Relaxed structures from a DFT study of these cases:
- the reaction Co* + CH3COOH(g) → Co(CH3COO)* + H* (on O) at a top Co atom (originally bonded to 5 O) on bare CoO(100)
- a top Co atom (originally bonded to 5 O) carrying 1 CH3COO (the surface has 1 H on its O atoms) on bare CoO(100)

They can include metastable forms and reference structures, such as a clean host or a free molecule. Learned potentials proposed many of the starting structures, and made any amorphous part.

A slab (C2Co64H4O66), relaxed in r2SCAN+rVV10 with the first 32 atoms held:
136
Lattice="11.9444 0 0 2.9861 11.9028 0 0 0 25" pbc="T T F"
Co 1.493 1.45 6.023
Co 4.479 1.45 6.024
Co 7.465 1.45 6.023
Co 10.451 1.45 6.024
O 2.986 2.96 6
O 5.972 2.96 6
O 8.958 2.96 6
O 11.944 2.96 6
Co 1.493 4.425 6.023
Co 4.479 4.425 6.024
Co 7.465 4.425 6.024
Co 10.452 4.425 6.024
O 2.986 5.935 6
O 5.972 5.935 6
O 8.958 5.935 6
O 11.944 5.935 6
Co 4.479 7.401 6.023
Co 7.465 7.401 6.024
Co 10.451 7.401 6.024
Co 13.438 7.401 6.024
O 2.986 8.911 6
O 5.972 8.911 6
O 8.958 8.911 6
O 11.944 8.911 6
Co 4.479 10.377 6.023
Co 7.465 10.377 6.024
Co 10.451 10.377 6.023
Co 13.438 10.377 6.024
O 2.986 11.887 6
O 5.972 11.887 6
O 8.958 11.887 6
O 11.944 11.887 6
Co 2.984 0.022 8.095
Co 5.972 0.023 8.094
Co 8.961 0.021 8.098
Co 11.942 0.025 8.099
O 1.492 1.516 8.115
O 4.478 1.519 8.111
O 7.465 1.509 8.112
O 10.453 1.514 8.116
Co 2.984 3.001 8.102
Co 5.971 2.999 8.096
Co 8.958 2.996 8.096
Co 11.948 3.002 8.099
O 1.498 4.501 8.129
O 4.467 4.501 8.126
O 7.465 4.485 8.109
O 10.457 4.494 8.12
Co 2.981 5.977 8.12
Co 5.969 5.973 8.095
Co 8.961 5.973 8.094
Co 11.952 5.98 8.106
O 4.455 7.468 8.134
O 7.466 7.46 8.108
O 10.463 7.466 8.123
O 13.452 7.469 8.118
Co 5.969 8.949 8.092
Co 8.96 8.948 8.093
Co 11.952 8.946 8.108
Co 2.98 8.954 8.119
O 4.465 10.434 8.124
O 7.467 10.443 8.105
O 10.46 10.436 8.115
O 13.441 10.433 8.133
O 2.994 0.036 10.187
O 5.969 0.026 10.197
O 8.946 0.023 10.202
O 11.946 0.034 10.201
Co 1.495 1.518 10.222
Co 4.479 1.519 10.217
Co 7.464 1.514 10.219
Co 10.452 1.517 10.22
O 2.987 3.01 10.209
O 5.974 2.988 10.196
O 8.959 2.993 10.199
O 11.945 3.018 10.202
Co 1.494 4.502 10.246
Co 4.478 4.496 10.23
Co 7.468 4.484 10.214
Co 10.455 4.491 10.215
O 5.979 5.954 10.181
O 8.968 5.963 10.19
O 11.973 6.024 10.233
Co 4.48 7.471 10.228
Co 7.461 7.464 10.205
Co 10.447 7.47 10.235
Co 13.453 7.491 10.248
O 11.964 8.935 10.235
O 5.984 8.964 10.17
O 8.956 8.959 10.185
Co 4.48 10.442 10.223
Co 7.463 10.445 10.214
Co 10.443 10.447 10.21
Co 13.437 10.449 10.249
O 2.951 6.006 10.317
O 2.955 8.948 10.32
O 4.581 7.504 12.24
Co 2.995 0.086 12.295
Co 5.958 0.093 12.297
Co 8.968 0.107 12.301
Co 11.941 0.091 12.301
O 1.495 1.547 12.318
O 4.478 1.537 12.32
O 7.47 1.559 12.33
O 10.455 1.56 12.315
Co 2.988 3.034 12.307
Co 5.992 3.047 12.297
Co 11.947 3.03 12.311
Co 8.945 3.06 12.301
O 1.475 4.488 12.343
O 4.529 4.464 12.315
O 7.472 4.538 12.321
O 10.423 4.496 12.328
Co 11.847 5.903 12.304
Co 5.976 6.037 12.289
Co 8.904 6.049 12.288
O 7.454 7.511 12.298
O 10.358 7.51 12.306
Co 5.977 9.012 12.293
Co 8.92 9.008 12.288
Co 11.824 9.102 12.318
O 4.525 10.531 12.285
O 7.466 10.475 12.32
O 10.413 10.514 12.313
O 13.417 10.518 12.327
Co 3.068 5.903 12.427
Co 3.05 9.093 12.426
O 13.11 7.513 12.541
H 13.505 7.49 13.426
O 3.042 6.383 14.375
O 3.083 8.624 14.373
C 3.257 7.502 14.929
C 3.705 7.481 16.364
H 4.573 6.828 16.461
H 3.94 8.481 16.717
H 2.913 7.049 16.979

A slab (C2Co64H4O66), relaxed in r2SCAN+rVV10 with the first 32 atoms held:
136
Lattice="11.9444 0 0 2.9861 11.9028 0 0 0 25" pbc="T T F"
Co 1.493 1.45 6.023
Co 4.479 1.45 6.024
Co 7.465 1.45 6.023
Co 10.451 1.45 6.024
O 2.986 2.96 6
O 5.972 2.96 6
O 8.958 2.96 6
O 11.944 2.96 6
Co 1.493 4.425 6.023
Co 4.479 4.425 6.024
Co 7.465 4.425 6.024
Co 10.452 4.425 6.024
O 2.986 5.935 6
O 5.972 5.935 6
O 8.958 5.935 6
O 11.944 5.935 6
Co 4.479 7.401 6.023
Co 7.465 7.401 6.024
Co 10.451 7.401 6.024
Co 13.438 7.401 6.024
O 2.986 8.911 6
O 5.972 8.911 6
O 8.958 8.911 6
O 11.944 8.911 6
Co 4.479 10.377 6.023
Co 7.465 10.377 6.024
Co 10.451 10.377 6.023
Co 13.438 10.377 6.024
O 2.986 11.887 6
O 5.972 11.887 6
O 8.958 11.887 6
O 11.944 11.887 6
Co 0.007 0.025 8.101
Co 2.983 0.026 8.104
Co 5.968 0.024 8.098
Co 8.958 0.022 8.093
O 1.497 1.516 8.124
O 4.471 1.514 8.123
O 7.464 1.511 8.108
O 10.453 1.506 8.111
Co 2.985 2.999 8.122
Co 5.97 2.997 8.096
Co 8.959 2.997 8.095
Co 11.944 2.999 8.098
O 1.503 4.496 8.126
O 4.469 4.494 8.124
O 7.464 4.495 8.115
O 10.452 4.493 8.112
Co 2.985 5.976 8.112
Co 5.973 5.973 8.095
Co 8.957 5.976 8.099
Co 11.945 5.977 8.099
O 4.48 7.465 8.092
O 7.462 7.474 8.12
O 10.449 7.47 8.113
O 13.446 7.47 8.131
Co 5.968 8.948 8.107
Co 11.948 8.947 8.099
Co 2.993 8.952 8.1
Co 8.956 8.952 8.097
O 4.484 10.436 8.128
O 7.454 10.436 8.126
O 10.452 10.437 8.115
O 13.448 10.436 8.121
O 2.986 0.019 10.221
O 5.968 0.022 10.195
O 8.955 0.027 10.194
O 11.945 0.017 10.207
Co 1.496 1.533 10.239
Co 4.472 1.532 10.237
Co 7.465 1.517 10.213
Co 10.449 1.516 10.218
O 5.988 2.994 10.183
O 8.96 3.004 10.188
O 11.926 2.99 10.186
Co 1.484 4.488 10.22
Co 4.479 4.489 10.222
Co 7.463 4.49 10.215
Co 10.448 4.492 10.223
O 5.957 6.02 10.202
O 8.95 5.983 10.203
O 11.928 5.992 10.192
Co 4.458 7.464 10.195
Co 7.463 7.475 10.232
Co 10.45 7.474 10.217
Co 13.456 7.464 10.247
O 3.041 8.939 10.239
O 8.952 8.955 10.206
O 11.958 8.957 10.202
Co 7.462 10.448 10.223
Co 10.45 10.449 10.219
Co 4.484 10.454 10.247
Co 13.438 10.454 10.212
O 2.981 3.01 10.269
O 3.006 6.024 10.267
O 5.932 8.917 10.255
O 1.376 4.529 12.245
O 4.587 4.559 12.228
Co 2.976 0.11 12.313
Co 5.98 0.096 12.295
Co 8.947 0.108 12.296
Co 11.943 0.104 12.308
O 1.469 1.532 12.33
O 4.499 1.53 12.327
O 7.468 1.556 12.308
O 10.443 1.565 12.317
Co 5.959 3.052 12.293
Co 8.967 3.061 12.296
Co 11.937 3.06 12.305
O 7.5 4.507 12.306
O 10.429 4.54 12.32
Co 6.081 5.986 12.301
Co 8.99 6.039 12.3
Co 11.937 6.05 12.288
O 7.483 7.503 12.342
O 10.466 7.518 12.326
O 13.467 7.555 12.321
Co 8.98 9.017 12.302
Co 11.936 9.022 12.295
Co 2.89 9.075 12.3
Co 6.032 9.088 12.336
O 7.485 10.487 12.319
O 10.451 10.484 12.318
O 13.41 10.524 12.312
Co 2.93 5.885 12.436
O 4.467 10.471 12.361
Co 2.987 3.041 12.468
O 4.586 7.548 12.686
H 4.403 7.42 13.631
O 3.044 3.5 14.42
O 3.155 5.753 14.411
C 3.158 4.617 14.987
C 3.319 4.633 16.486
H 4.289 5.064 16.736
H 3.247 3.63 16.898
H 2.559 5.279 16.928
